DFT results

| crystal | symmetry | case | experimental value | theory | remark | ab-plane electron-phonon resistivity at 300 K [μΩ cm] | c-axis resistivity due to electron-phonon scattering at 300 K [μΩ cm] | electron-phonon coupling strength λ | mean free path of electrons at 300 K [nm] |
|---|---|---|---|---|---|---|---|---|---|
| trigonal Sc3Sb2Se | P-3m1, trigonal | - | - | DFT-r2SCAN | - | 28.37 | 45.24 | 0.258 | 7.767 |
| MgLaZn2Ge2 | P-3m1 | - | - | DFT-r2SCAN | - | 19.95 | 53.45 | 0.559 | 6.807 |
| hexagonal Al5Si | P-62m, hexagonal | - | - | DFT-PBEsol | - | 6.172 | 5.687 | 0.800 | 9.006 |
| trigonal CdPt2 | P-3m1, trigonal | - | - | DFT-PBEsol | - | 4.855 | 11.70 | 0.205 | 16.39 |
| Sc3PtZn3Si2 | P-62m | - | - | DFT-r2SCAN | - | 48.78 | 35.94 | 0.388 | 6.247 |
| rhombohedral TaHf2CN | R3m, rhombohedral | on the lattice of Hf2ZrCN | - | DFT-r2SCAN | - | 43.73 | 26.90 | 0.353 | 7.256 |
| hexagonal ScCaS2 | P63/mmc, hexagonal | on the lattice of CaYS2 | - | DFT-PBEsol | - | 41.10 | 40.18 | 0.388 | 4.657 |
| Zr4CuGa | I422 | - | - | DFT-r2SCAN | - | 118.4 | 74.19 | 0.619 | 2.535 |
| gamma-Nb4N3 | I4/mmm, tetragonal | - | NbN0.75 (alloy): resistivity 109 μΩ cm (300 K) | DFT-r2SCAN | doubtful | 33.78 | 42.05 | 0.899 | 3.347 |
| rhombohedral Nb3Ti2 | R-3m, rhombohedral | - | - | DFT-r2SCAN | doubtful | 64.01 | 77.24 | 1.308 | 1.372 |
| beta-SrSi2 | I41/amd | - | - | DFT-r2SCAN | - | 26.62 | 52.44 | 0.387 | 8.080 |
| hexagonal TiWGe2 | P-6m2, hexagonal | - | - | DFT-r2SCAN | - | 17.17 | 29.21 | 0.405 | 7.185 |
| hexagonal Pt2Mg | P-62m, hexagonal | - | - | DFT-r2SCAN | - | 7.190 | 11.50 | 0.221 | 14.04 |
| tetragonal PdRhTa2 | P4/mmm, tetragonal | - | - | DFT-r2SCAN | - | 20.69 | 20.30 | 0.699 | 4.301 |
| HfTiP | P-62m | - | - | DFT-r2SCAN | - | 95.03 | 133.4 | 0.475 | 2.733 |
| tetragonal InV2 | I4/mmm, tetragonal | +3% uniaxial strain along [001] | - | DFT-r2SCAN | - | 12.34 | 86.02 | 0.285 | 7.263 |
| tetragonal Ir2RuW | P4/mmm, tetragonal | on the lattice of WRuNi2 | - | DFT-PBEsol | - | 6.441 | 5.950 | 0.254 | 16.58 |
| hexagonal TiMg | P-6m2, hexagonal | - | - | DFT-r2SCAN | doubtful | 28.91 | 798.6 | 0.573 | 8.175 |
| Ta2Nb4C3 | P3m1 | - | - | DFT-r2SCAN | - | 21.61 | 18.81 | 0.206 | 14.16 |
| tetragonal AgRuTiY | P4mm, tetragonal | on the lattice of YScRuAg | - | DFT-r2SCAN | - | 50.95 | 47.31 | 0.531 | 3.165 |
| tetragonal GaZn2BaGe | I-4m2, tetragonal | on the lattice of BaAu2GaGe | - | DFT-PBEsol | - | 37.38 | 44.66 | 0.616 | 4.761 |
| Hf4Zr | I4/m | on the lattice of Sc4Zr | - | DFT-r2SCAN | - | 63.02 | 78.98 | 1.195 | 1.767 |
| tetragonal Sn3NiBa | I4mm, tetragonal | on the lattice of SrNiSn3 | - | DFT-PBEsol | - | 16.10 | 22.92 | 0.276 | 11.58 |
| Mg2Y3Ag | P4/mmm | on the lattice of Mg2Sc3Ag | - | DFT-r2SCAN | - | 34.47 | 52.97 | 0.338 | 4.996 |
| rhombohedral Au5Pt3 | R-3m, rhombohedral | - | - | DFT-PBEsol | - | 4.891 | 3.484 | 0.151 | 24.77 |
| tetragonal ZnRu2V | P4/mmm, tetragonal | - | - | DFT-r2SCAN | - | 21.21 | 69.94 | 0.709 | 4.564 |
| trigonal Ag2MgSrSi2 | P-3m1, trigonal | - | - | DFT-r2SCAN | - | 18.26 | 36.57 | 0.442 | 7.949 |
| tetragonal Ga2CoRu | P4/mmm, tetragonal | - | - | DFT-r2SCAN | - | 4.881 | 5.561 | 0.125 | 22.54 |
| tetragonal LiSrBa | I4mm, tetragonal | - | - | DFT-r2SCAN | - | 43.58 | 46.86 | 0.421 | 6.418 |
| rhombohedral Zr2CdN | R3m, rhombohedral | - | - | DFT-r2SCAN | - | 27.06 | 46.91 | 0.387 | 5.780 |
| tetragonal Al5Rh4Co | P4/m, tetragonal | - | - | DFT-r2SCAN | - | 5.605 | 5.425 | 0.100 | 52.14 |
| trigonal MoTaCN | P-3m1, trigonal | - | - | DFT-r2SCAN | - | 34.85 | 38.21 | 0.314 | 8.307 |